First-principles data

According to BEEF-vdW (VASP), oxygen on a monolayer of Co on Co on Ni(111) has a O adsorption energy at 1/4 ML of -2.50 eV and a change in work function at 1/4 ML of 0.62 eV.